Computed values

monoclinic ZrO$_2$, nitrogen substituting for oxygen neighboring lanthanum substituting for zirconium, charge -1, spin 1/2, on the O site with 4 Zr at a mean 2.21 Å, about C1 symmetry, nucleus: Zr with 6 O at 2.06 to 2.26 Å and 1 N at 2.28 Å, 2.28 Å from the atom with the most spin by PBEsol on HSE06 geometries (remark: this charge is never the stable one) => quadrupole coupling eQVzz/h of ⁹¹Zr -17.9 MHz, net spin on the atom (in its Voronoi cell) -0.003 electrons
amorphous In-Ga-Zn oxide (In:Ga:Zn = 2:1:3), Zn atom (with a share of the trapped electrons; neighbours O at 1.97, 2.00 and 2.01 Å; nearest metal In at 2.65 Å; 2.88 Å from the defect) at an O vacancy holding one H (charge -1; as H on metal; the missing O was bonded to 1 Ga and 3 Zn; nearest metals Ga at 1.8 Å, Zn at 1.9 Å, Zn at 2.5 Å, Zn at 2.9 Å and Zn at 3.3 Å) by r²SCAN (remark: such values missed their lab check; a learned potential made the glass; it may ionize in a larger cell; metals trap two of the electrons, and in HSE06 such forms are almost never as stable as charge +1) => quadrupole coupling C_Q of ⁶⁷Zn 31.2 MHz, field-gradient asymmetry η 0.18
rutile SnO$_2$, zinc substituting for tin neighboring nitrogen substituting for oxygen, lowest formation energy configuration for each q by DD-r²SCAN (remark: the supercell may bias an open shell's anisotropy; not checked against measurements) => slope of the formation energy with tensile biaxial strain in the (001) plane (charge 0) 27 meV/%, slope of the formation energy with tensile strain under uniaxial stress along [100] (charge 0, minimum over orientations) -38 meV/%, slope of the formation energy with tensile strain under uniaxial stress along [100] (charge 0, maximum over orientations) 49 meV/%
hydroxylated monoclinic HfO2(-111), with 2.3 terminal OH, 2.3 bridging OH and 2.3 H2O per nm², one impact of a neutral 25 eV Ar atom, incident along the normal, on a line that passes 1.16 Å from H 0.2 Å above the top and 1.18 Å from O 0.3 Å below the top, slab at 0 K, depths below the host's highest atom, negative above it by r²SCAN molecular dynamics (remark: the total energy wasn't well conserved; one trajectory, not a mean) => gain in potential energy (at 42.1 fs) 8.29 eV, gain in potential energy (at 51.6 fs) 11.55 eV, gain in potential energy (at 59.4 fs) 16.50 eV, gain in potential energy (at 71.3 fs) 15.91 eV, gain in potential energy (at 97.1 fs) 10.50 eV, gain in potential energy (at 107.7 fs) 10.95 eV
interstitial O near the interface of SiO2 on Si3N4, 1.4 Å into the amorphous Si3N4 from interface 2, bonded to 2 Si at charge +2, bonded to 2 Si at charge -2 by r²SCAN (remark: one site in one model; the glass itself may hold the carrier; includes a wider rearrangement of the stack; its depth differs with its charge; the same calculation in HSE06 missed its lab check) => transition level above valence band of amorphous Si3N4 (+1/0) 0.25 eV
phosphosilicate glass (PSG) with P:Si = 1:8 (Si$_{32}$P$_4$O$_{74}$ model), reaction P-O + HBr → P-Br + H-O of one molecule with one P-O bond, unreacted molecule beside one P–O bond (1.6 Å, chosen for a low saddle-point energy), P under attack 4-fold coordinated by O, leaving O 2-fold by P at 133° to the bond by r²SCAN+rVV10 (remark: the glass is a bond-switching model) => distance from the attacked P to the leaving O 1.56 Å, distance from the attacked P to the molecule's Br 3.42 Å, distance from the molecule's Br to the transferred H 1.69 Å, distance from the leaving O to the transferred H 2.77 Å
β-Si$_3$N$_4$(0001) with 6.0 OH/nm² and 6.0 NH/nm², band of the N-H stretch of hydrogen-bonded NH bonded to two Si (one mode per cell) at the reacting site before the step O-H* + Hf(NMe2)4 → O-Hf(NMe2)3* + HNMe2, in-plane cell area of 1.5 nm² by r²SCAN+rVV10 => mean length of the stretching bonds 1.021 Å, Cartesian force constant between the bond's two atoms (along the bond) 38.4 eV/Å², hydrogen-bond length from H to O 2.20 Å
cubic Y$_2$O$_3$ (Ia$\bar{3}$, no. 206), silicon substituting for yttrium neighboring calcium substituting for yttrium, lowest formation energy configuration for each q by r²SCAN (remark: not checked against measurements) => relaxation volume (charge 0) -10.4 Å³, slope of the formation energy with tensile biaxial strain in the (001) plane (charge 0, minimum over orientations) 40 meV/%, slope of the formation energy with tensile biaxial strain in the (001) plane (charge 0, maximum over orientations) 129 meV/%, slope of the formation energy with tensile strain under uniaxial stress along [110] (charge 0, minimum over orientations) 0 meV/%, slope of the formation energy with tensile strain under uniaxial stress along [110] (charge 0, maximum over orientations) 54 meV/%
Nb on W's site in amorphous Ni55W45, mean over sites by r²SCAN (remark: this method missed its lab check; a learned potential made the glass; only 1 site gave a value; sites were chosen for an easy hop of the host's atom) => activation energy of the vacancy hop relative to W's own (barrier difference less binding) -0.44 eV
bare α-quartz SiO2(0001), closed by siloxane bridges, band of the N-C stretch of CH2 bonded to C and N (mixed with the N-C stretch of CH3 bonded to N; the highest in wavenumber of 3 such; 3 modes per cell) at the reacting site after the step Hf(NEtMe)4 → Hf(NEtMe)3* + NEtMe*, 1.4 nm² cell by r²SCAN+rVV10 (remark: such values missed their lab check in r2SCAN+rVV10; the product may have lower forms) => harmonic wavenumber of the band's lowest mode 1175 cm-1, harmonic wavenumber of the band's highest mode 1185 cm-1
short-circuited capacitor of monoclinic P21/c HfO$_2$ (001) between Ta-terminated TaN(111) electrodes, 8 cation planes thick, clamped to the polar phase's lattice, twofold axis a along the polar phase's long axis, rock-salt TaN strained to fit the film, abrupt single-domain model by PBEsol on r²SCAN+rVV10 geometries (remark: not checked against measurements; an electrode reconstructed in the reference capacitor) => energy relative to the same capacitor with a polar film -17 meV per formula unit, part of the energy relative to the polar capacitor that comes from the two interfaces and the field 0.35 J/m²
bare (010) surface of NiSi (space group Pnma, b < a and b < c), F atom (in F2S; bonded to S; F-S 1.63 Å) of reacted SF4 (split into F2S (on Ni) and 2 × F (on Si)), surface coverage 0.89 nm⁻² by PBEsol ΔSCF on r²SCAN+rVV10 geometries (remark: its lab check passed, but had no case like this; the thin slab distorts; the surface is metastable, as it has a lower form; other products may be lower) => core-level F 1s binding energy (from the Fermi level, calibrated to one measured line) 684.89 eV
2×1-reconstructed Si(001), otherwise H-terminated, reaction GeH3SiH3(g) → GeH3* + SiH3* (dissociative adsorption) at neighbouring atoms of two dimers in one row (bare Si and bare Si), A = 2.36 nm² per surface cell by transition-state theory on rev-vdW-DF2//r²SCAN+rVV10 (remark: r2SCAN+rVV10 missed its lab check on barriers) => log10 of the rate of crossing the barrier in s⁻¹ (from the gas at 1 Torr, per free site, 400 °C) 3.5, log10 of the rate of crossing the barrier in s⁻¹ (from the gas at 1 Torr, per free site, 600 °C) 3.0, log10 of the rate of crossing the barrier in s⁻¹ (from the gas at 1 Torr, per free site, 800 °C) 2.7, log10 of the rate of crossing the barrier in s⁻¹ (from the gas at 1 Torr, per free site, 1000 °C) 2.6, log10 of the rate constant of crossing the barrier in s⁻¹ (from the adsorbed state, 400 °C) 10.4, log10 of the rate constant of crossing the barrier in s⁻¹ (from the adsorbed state, 600 °C) 10.8
GaMe3 adsorbed on 4H-SiC(000-1), with one H on each top C atom, molecular adsorption, coverage 1.02 nm⁻² by r²SCAN+rVV10 => net Bader charge on the adsorbate -0.01 e, vacuum level shift on adsorption 0.02 eV
c-SrTiO$_3$:Zr (Pm-3m) with Zr_Ti on 12.5% of Ti sites, 2.1×10²¹ cm⁻³, regularly spaced neutral dopants, constrained to the pristine r2SCAN cell, no SO coupling by TASK on r²SCAN geometries (remark: the same calculation in HSE06 missed its lab check; forms that distort the whole host were lower) => calculated change in the band gap on doping (between the host-like band edges) 0.113 eV
TaN (P$\bar{6}$2m, no. 189), interstitial aluminum (Al$_{i}$) diffusion by optB86b-vdW on r²SCAN geometries (remark: not checked against measurements; may not be converged with the cell's size; a lower path may be missing) => solution energy at the highest saddle (against bulk Al) 9.49 eV
ZnTe (F$\bar{4}$3m, no. 216), arsenic substituting for tellurium, N$_{defect}$ = 1e20 cm^-3, charge state -1, free-carrier scattering omitted by r²SCAN + T-matrix and Boltzmann transport (remark: this method missed its lab check on dopants that give free carriers; the defect's scattering is probably a little low) => lattice thermal conductivity at 300 K (with only the defect's force-constant change) 17.1 W/(m K)
reaction SiH3N(CH3)2* → N(CH3)2* + SiH3* on Ru/Si-terminated CsCl-type RuSi(110) precovered with 6.2 CO per nm², in-plane cell area 0.97 nm² by optB88-vdW//rev-vdW-DF2 (remark: the same calculation in rev-vdW-DF2 missed its lab check on clean surfaces' barriers; the surface itself rearranges; an adsorbed state may be short-lived; no saddle was found on the path) => energy of the proposed path's top above the adsorbed reactant 0.60 eV
amorphous ternary oxide containing gallium and zinc in a mole ratio of 1 to 1, O atom (bonded to 1 Ga and 2 Zn; 3.86 Å from the defect) at interstitial H (charge +1; as a hydroxyl; nearest metals Zn at 2.4 Å, Zn at 2.5 Å, Zn at 2.5 Å, Ga at 3.0 Å and Zn at 3.0 Å) by r²SCAN (remark: such values missed their lab check; a learned potential made the glass) => quadrupole coupling C_Q of ¹⁷O 5.20 MHz, field-gradient asymmetry η 0.38
reaction Ru(C6H6)(chd)* → Ru(cyclo[CH2CHCHCHCHCH])(C6H6)* + H* on Al-terminated RuAl(100) precovered with 16.1 H per nm², 1.61 nm² cell, chd: 1,3-cyclohexadiene by harmonic transition-state theory on rev-vdW-DF2 (remark: this method missed its lab check on clean surfaces' barriers; any barrier to entering the layer is left out; DFT didn't follow the whole path; may be too fast, as any rise to the separated fragments isn't counted) => log10 of the reaction probability per collision from the gas (300 °C, if the layer doesn't block it) -6.2
uncovered (111) face of iridium, surface Ir atom (bonded to 9 Ir, and to N and Ti of the adsorbate; 0.2 Å above the adsorbate-free surface's top heavy atom) beside the adsorbed product of the step Ti(NMe2)3* → Ti(NMe2)2* + NMe2* (earlier: Ti(NMe2)4 dissociates at its bond to NMe2), surface coverage 0.98 nm⁻² by r²SCAN+rVV10 (remark: the product may have lower forms) => shortest bond length Ir-Ir 2.68 Å, longest bond length Ir-Ir 2.82 Å, bond length Ir-N (to the adsorbate) 2.17 Å, bond length Ir-Ti (to the adsorbate) 2.74 Å
MgO (Fm-3m), Al on Mg's site next to interstitial H, charge 0, Cs symmetry, local vibrational mode: the 2nd highest of 4 by r²SCAN => isotope shift of the harmonic wavenumber (D in place of the defect's H) -488.8 cm-1, harmonic H/D wavenumber ratio (D in place of the defect's H) 1.391
uncovered (110) face of molybdenum, surface Mo atom (bonded to 10 Mo, and to O of the adsorbate; 0.1 Å above the adsorbate-free surface's top heavy atom; one of 2 alike) beside intact adsorbed HCHO, surface coverage 0.89 nm⁻² by r²SCAN on r²SCAN+rVV10 geometries => Bader charge of Mo (ground state) 0.23 e, Bader charge of Mo (with the core hole, counting its charge) -0.20 e, range of the initial-state Mo 3d5/2 shifts over the like atoms (highest less lowest) 0.12 eV
O_i in a-In-Ga-O (In:Ga = 2:1), where, in charge state 0, a peroxide bond joins an O bound to Ga (2.07 Å) and In (2.31, 2.55 Å) with an O bound to In (2.14, 2.19 Å), E$_F$ at the conduction band bottom, referenced to half the energy of O$_2$ by HISS (remark: a learned potential made the glass; not checked against measurements, and a related check on crystals missed; a single hole may be bound too weakly; one site in one model) => formation energy (charge -1) 0.09 eV
MoP (P$\bar{6}$m2, no. 187), vacancy-mediated gold diffusion, substituting for Mo, as a complex with a vacant Mo site by PBEsol on r²SCAN geometries (remark: not checked against measurements; a structure wasn't relaxed in its final electronic state) => solute-vacancy binding energy (positive if they attract) 0.30 eV
amorphous ternary oxide containing indium and gallium in a mole ratio of 1 to 2, O atom (bonded to 3 Ga at 1.85 to 1.88 Å), defect-free, melt-quenched sample 8 by r²SCAN with semicore states (remark: such values missed their lab check; a learned potential made the glass) => quadrupole coupling C_Q of ¹⁷O 6.73 MHz
amorphous phase of In-Ga-Zn-O with 1:3:6 cation stoichiometry, Zn atom (neighbours O at 1.97, 2.02 and 2.10 Å; H at 1.68 Å; nearest metal Ga at 3.01 Å; 1.68 Å from the defect) at interstitial H (charge -1; as H on metal; nearest metals Zn at 1.7 Å, Ga at 1.9 Å, Ga at 2.8 Å, In at 2.8 Å and Zn at 2.9 Å) by HSE06 ΔSCF on r²SCAN geometries (remark: not checked against measurements; a learned potential made the glass; usually not the lowest form at this charge; without the cell's charged background, about 0.2 eV higher per unit of positive charge) => core-level Zn 2p binding-energy shift (relative to its element's mean in the defect-free film) 0.06 eV
the aqueous cleavage of the Si-O bond of Si(OSiH3)(OH)2-OH (a cluster model of SiO2) by H2F3⁻, 3 further explicit waters, etchant at 1 mol/L, associative path by PBE0-D3(BJ)/SMD//B3LYP-D4 (remark: this method missed its lab check; the change with temperature is unreliable) => log10 of the Eyring rate per bond in s⁻¹ (80 °C, 1 mol/L of etchant) 3.3
β-Ga$_2$O$_3$(010), hydroxylated, terminal OH 5.8 nm⁻², bridging OH 5.8 nm⁻², reaction O-Sn(tBu)(NMe2)2* + H2O → O-Sn(tBu)(NMe2)(OH)* + HNMe2 (co-reactant's ligand exchange; following O-H* + Sn(tBu)(NMe2)3 → O-Sn(tBu)(NMe2)2* + HNMe2; the grafted Sn is bonded to one O and one OH of the surface), A = 1.37 nm² per surface cell by transition-state theory on RPBE//r²SCAN+rVV10 (remark: r2SCAN+rVV10 missed its lab check on barriers; a higher saddle may lie on the way; a lower path may exist; the barrier may be largely the molecule's release from another site) => log10 of the rate of crossing the barrier in s⁻¹ (from the gas at 1 Torr, per free site, 100 °C) 0.7, log10 of the rate of crossing the barrier in s⁻¹ (from the gas at 1 Torr, per free site, 200 °C) 1.1, log10 of the rate of crossing the barrier in s⁻¹ (from the gas at 1 Torr, per free site, 300 °C) 1.3, log10 of the rate of crossing the barrier in s⁻¹ (from the gas at 1 Torr, per free site, 400 °C) 1.5
amorphous In-Zn oxide (In:Zn = 2:1), Zn atom (neighbours O at 1.96, 1.97, 2.01 and 2.02 Å; nearest metal Zn at 2.75 Å; 2.35 Å from the defect) at interstitial H (charge +1; as a hydroxyl; nearest metals Zn at 2.3 Å, In at 2.6 Å, In at 2.7 Å, In at 2.7 Å and In at 2.8 Å) by LAK on r²SCAN geometries (remark: such values missed their lab check; a learned potential made the glass; the structure isn't a minimum in HSE06) => quadrupole coupling C_Q of ⁶⁷Zn -15.5 MHz, field-gradient asymmetry η 0.15
thermal (non-plasma) ALD of MoSi$_2$ on Si-terminated h-MoSi$_2$(10$\bar{1}$1) using MoI$_4$, SiHCl$_3$ and H$_2$ in sequence, doses: 10 Pa for 2 s then 100 Pa for 10 s then 100 Pa for 10 s, with 5 s purges by a mean-field microkinetic model on r²SCAN+rVV10//rev-vdW-DF2 (worse than guessing on published processes) (remark: this model missed its lab check; growth from the precursor alone may be false; saturation is unsure, as dense layers rebuild the surface; unlimited, CVD-like growth from an endless supply of gas, off the film's composition, with solid MoI2 favoured) => net Mo growth per cycle (200 °C) 0.27 atoms/nm², net Si growth per cycle (200 °C) 0.00 atoms/nm², net Mo growth per cycle (300 °C) 20 atoms/nm², net Si growth per cycle (300 °C) 0.12 atoms/nm², net Mo growth per cycle (400 °C) 480 atoms/nm², net Si growth per cycle (400 °C) 2.1 atoms/nm²
gaseous ZnEt(NHMe), name: ethyl(methylamido)zinc by binary-encounter-Bethe (BEB) theory on G0W0 levels//ωB97X-D3(BJ) (remark: not checked against measurements) => electron energy at the peak of the ionization cross section 79 eV